Simulation summary

## PbGe7O16 in No. 71
r²SCAN results
hydrogenic acceptor level depth EA − EV: 140.0 meV
orbit radius of an acceptor-bound hole in the hydrogenic model: 3.5 Å
Eb (hydrogenic donor): 15.8 meV
donor Bohr radius: 29.4 Å
ε_static (point-charge screening): 15.5

## cesium praseodymium mercury selenide (CsPrHgSe3) in No. 63
r2SCAN+rVV10 results
hydrogenic acceptor level depth EA − EV: 115.0 meV
orbit radius of an acceptor-bound hole in the hydrogenic model: 5.3 Å
Eb (hydrogenic donor): 29.9 meV
donor Bohr radius: 19.6 Å
ε_static (point-charge screening): 12.5

## orthorhombic bismuth selenide in No. 62
r2SCAN+rVV10 results
hydrogenic acceptor level depth EA − EV: 5.4 meV
orbit radius of an acceptor-bound hole in the hydrogenic model: 24.9 Å
ε_static (point-charge screening): 56.7

## Cs2TeSe4 in No. 12
r2SCAN+rVV10 results
hydrogenic acceptor level depth EA − EV: 108.2 meV
orbit radius of an acceptor-bound hole in the hydrogenic model: 5.7 Å
Eb (hydrogenic donor): 59.6 meV
donor Bohr radius: 9.8 Å
ε_static (point-charge screening): 12.6

## thallium bismuth sulfide (TlBiS2) in No. 166
r2SCAN+rVV10 results
hydrogenic acceptor level depth EA − EV: 0.5 meV
orbit radius of an acceptor-bound hole in the hydrogenic model: 182.1 Å
Eb (hydrogenic donor): 0.4 meV
donor Bohr radius: 217.1 Å
ε_static (point-charge screening): 85.1

## rhombohedral perovskite AlBiO3
r²SCAN results
hydrogenic acceptor level depth EA − EV: 26.1 meV
orbit radius of an acceptor-bound hole in the hydrogenic model: 5.5 Å
Eb (hydrogenic donor): 2.8 meV
donor Bohr radius: 52.5 Å
ε_static (point-charge screening): 50.1

## silver indium sulfide (AgInS2) in No. 156
r²SCAN results
hydrogenic acceptor level depth EA − EV: 38.0 meV
orbit radius of an acceptor-bound hole in the hydrogenic model: 8.8 Å
Eb (hydrogenic donor): 4.9 meV
donor Bohr radius: 71.7 Å
ε_static (point-charge screening): 20.8

## PbHfB2O6 in No. 148
r²SCAN results
hydrogenic acceptor level depth EA − EV: 161.3 meV
orbit radius of an acceptor-bound hole in the hydrogenic model: 2.6 Å
Eb (hydrogenic donor): 39.7 meV
donor Bohr radius: 8.7 Å
ε_static (point-charge screening): 21.3

## BiGaO3 in R3m
r²SCAN results
hydrogenic acceptor level depth EA − EV: 69.2 meV
orbit radius of an acceptor-bound hole in the hydrogenic model: 4.5 Å
Eb (hydrogenic donor): 12.5 meV
donor Bohr radius: 23.9 Å
ε_static (point-charge screening): 24.2

## AlAsSe3 in No. 36
r2SCAN+rVV10 results
hydrogenic acceptor level depth EA − EV: 20.1 meV
orbit radius of an acceptor-bound hole in the hydrogenic model: 15.5 Å
ε_static (point-charge screening): 23.9

## sodium copper phosphide (Na2CuP) in No. 63
r2SCAN+rVV10 results
hydrogenic acceptor level depth EA − EV: 58.6 meV
orbit radius of an acceptor-bound hole in the hydrogenic model: 9.0 Å
Eb (hydrogenic donor): 30.5 meV
donor Bohr radius: 16.9 Å
ε_static (point-charge screening): 13.7

## BiSbS3 in No. 62
r2SCAN+rVV10 results
hydrogenic acceptor level depth EA − EV: 9.2 meV
orbit radius of an acceptor-bound hole in the hydrogenic model: 13.1 Å
Eb (hydrogenic donor): 1.4 meV
donor Bohr radius: 88.4 Å
ε_static (point-charge screening): 61.2

## InGeO3 in P-31m
r²SCAN results
hydrogenic acceptor level depth EA − EV: 254.3 meV
orbit radius of an acceptor-bound hole in the hydrogenic model: 3.4 Å
Eb (hydrogenic donor): 56.2 meV
donor Bohr radius: 14.7 Å
ε_static (point-charge screening): 8.7

## ordered CdSiAs0.5P1.5 in No. 5
r²SCAN results
hydrogenic acceptor level depth EA − EV: 30.0 meV
orbit radius of an acceptor-bound hole in the hydrogenic model: 18.7 Å
Eb (hydrogenic donor): 32.9 meV
donor Bohr radius: 17.4 Å
ε_static (point-charge screening): 12.5

## YSiSe3 in No. 14
r2SCAN+rVV10 results
hydrogenic acceptor level depth EA − EV: 74.9 meV
orbit radius of an acceptor-bound hole in the hydrogenic model: 6.4 Å
ε_static (point-charge screening): 15.2

## calcium tin sulfide (CaSn3S4) in No. 6
r2SCAN+rVV10 results
hydrogenic acceptor level depth EA − EV: 2.0 meV
orbit radius of an acceptor-bound hole in the hydrogenic model: 86.6 Å
Eb (hydrogenic donor): 2.0 meV
donor Bohr radius: 86.5 Å
ε_static (point-charge screening): 41.6